Calculated properties

r²SCAN+rVV10 predicts that a free-standing (100) film of 6 cation layers cut from polar orthorhombic (Pca21) Hf0.5Zr0.5O2 (polar axis c, Hf and Zr in alternate planes, 1×2 cell, bare, doped with 1 Si for Hf per 51 Å² cell, dopants in the outermost cation layer at the face with the lower vacuum level before doping) (remark: not checked against measurements; the doped film is only metastable) has a mean doping-induced bond-vector change in cation layer 1 from the face with the higher pre-doping vacuum level of 0.01 angstrom, a mean doping-induced bond-vector change in cation layer 2 from the face with the higher pre-doping vacuum level of 0.02 angstrom, a mean doping-induced bond-vector change in cation layer 3 from the face with the higher pre-doping vacuum level of 0.02 angstrom, a mean doping-induced bond-vector change in cation layer 4 from the face with the higher pre-doping vacuum level of 0.05 angstrom, a mean doping-induced bond-vector change in cation layer 5 from the face with the higher pre-doping vacuum level of 0.20 angstrom and a mean doping-induced bond-vector change in cation layer 6 from the face with the higher pre-doping vacuum level of 0.28 angstrom. optB88-vdW//rev-vdW-DF2 predicts that the reaction Pt(CH3)3(Cp)* → Pt(CH3)3* + (Cp)* on Si-terminated PtSi(011) (axes b < a < c) precovered with 17.7 Pt per nm² (supercell area of 1.58 nm²) (remark: the same calculation in rev-vdW-DF2 missed its lab check on clean surfaces' barriers; the barrier may be far too high, as the path may not begin at the reactant's lowest pose; the surface itself rearranges; the clean surface's value is doubtful; it binds differently on the clean surface) has a ΔΔE_TS (covered − clean, each vs. gas phase) of -1.37 eV. harmonic transition-state theory on rev-vdW-DF2 gives the reaction CH3CNC(CH2)CH2* → CH2C(CH2)NCCH2* + H* on Co/Si-terminated CoSi2(110) (remark: this method missed its lab check on barriers) a log10 of the site-normalized backward rate constant in s⁻¹ at unit coverages, 300 °C of 9.1. r²SCAN+rVV10 on rev-vdW-DF2 geometries predicts that an ordered monolayer of the silanetriol C4H12O3Si (O-H* + R-Si(OH)3 → O-Si(OH)2R* + H2O, R = butyl) on Si(111), with one OH on each top Si atom (3.91 molecules/nm², 2 per cell) (remark: not checked against measurements; the silanes aren't cross-linked) has an energy of reaction per attached molecule starting from the unfunctionalised substrate and the gas (negative if downhill) of -1.16 eV. HSE06 on r²SCAN geometries gives an O atom (bonded to 3 In; 3.96 Å from the defect) at interstitial H (charge -1; as H on metal; nearest metals In at 1.9 Å, In at 2.0 Å, Zn at 2.7 Å, Ga at 2.9 Å and In at 3.4 Å) in amorphous In-Ga-Zn oxide (In:Ga:Zn = 3:1:1) (remark: such values missed their lab check; a learned potential made the glass; usually not the lowest form at this charge) a ¹⁷O quadrupole coupling C_Q (eQV_zz/h) of 5.74 MHz. r²SCAN gives a Zn atom (neighbours O at 1.95, 1.97 and 1.98 Å; H at 1.66 Å; nearest metal Zn at 2.92 Å; 1.66 Å from the defect) at an O vacancy holding two H (charge +2; as one H on metal and a hydroxyl; the missing O was bonded to 1 In and 2 Zn; nearest metals Zn at 1.9 Å, Zn at 2.0 Å, In at 2.2 Å, Zn at 2.7 Å and Zn at 3.1 Å) in amorphous In-Ga-Zn-O (In:Ga:Zn = 5:1:6) (remark: such values missed their lab check; a learned potential made the glass) a ⁶⁷Zn NMR quadrupolar coupling parameter C_Q of 11.8 MHz and an EFG asymmetry parameter η of 0.73. ωB97X-D3(BJ) gives the product-side complex on the gas-phase ligand-exchange pathway from InF3 + BBr3 to InBrF2 + BBr2F (singlet state) a B–F separation for the bond created by the reaction of 1.49 angstrom and a Mayer bond order of the B–F bond formed in the reaction of 0.81. harmonic transition-state theory on RPBE//rev-vdW-DF2 predicts that SiI3OCH3(ads) → SiI2OCH3(ads) + I(ads) on HfSi(210) (Si termination, b < c < a setting) (remark: it probably has a faster way to split) has a log10 of the site-normalized backward rate constant in s⁻¹ at unit coverages, 300 °C of 5.9 and a base-10 logarithm of the reactive sticking coefficient at 300 °C of 0.0. r²SCAN+rVV10 predicts that GaEt3 adsorbed on hydroxylated monoclinic HfO2(001), with 7.6 bridging OH per nm² (molecular adsorption, coverage 0.95 nm⁻²) has a net Bader charge of the adsorbate of -0.04 e and a vacuum energy level shift on adsorption of 0.07 eV. B3LYP-D4/C-PCM predicts that INT2 for Sc–O bond cleavage in ScF2(H2O)-OSc(OH)2(H2O) (Sc2O3 cluster model) by aqueous HF2⁻ (3 further explicit waters, etchant at 1 mol/L, a path on which the metal first binds the new group; at this point: with the bond whole and a new group other than water on the metal) has a Sc–O distance to the leaving group of 2.162 angstrom. harmonic transition-state theory on rev-vdW-DF2 gives the reaction Rh(cyclo[CH2CHCHCHCHCH])(MeCp)* → Rh(MeCp)* + cyclo[CH2CHCHCHCHCH]* on Rh(111) (remark: this method missed its lab check on barriers; an adsorbate's ring lies on the surface, and has nearly left its metal; the barrier may be too low, as DFT didn't follow the whole path; the barrier may be far too high, as the path may not begin at the reactant's lowest pose) a log₁₀ of the forward rate constant kf (s⁻¹) at 200 °C of 6.3, a log₁₀ of the forward rate constant kf (s⁻¹) at 300 °C of 7.5 and a log₁₀ of the forward rate constant kf (s⁻¹) at 400 °C of 8.3. r²SCAN gives palladium diffusion by exchange with a vacancy in vanadium nitride (VN) in P-6m2 (occupying the V lattice site, associated with a missing V atom) (remark: a structure wasn't relaxed in its final electronic state) a QTAIM charge of Pd in the ground-state configuration of 0.42 e, a magnetic moment of Pd in the lowest-energy state of 0 μB, a relaxation volume in the lowest-energy state of 3.1 Å^3 and a shortest Pd–N interatomic distance in the most stable configuration of 2.04 angstrom.